According to RPBE ΔSCF on r²SCAN+rVV10 geometries, a surface Ti atom (bonded to 5 N, and to N of the adsorbate; 0.1 Å below the adsorbate-free surface's top heavy atom) beside the adsorbed product of the step SiH2(NHtBu)2 → SiH2(NHtBu)* + NHtBu* on bare (100) face of TiN (coverage 0.86 per nm²) (remark: its lab check passed, but had no case like this; the program warned about the relaxation's electronic state; the product may have lower forms) has a Ti 2p3/2 binding energy shift relative to the substrate peak of -0.02 eV.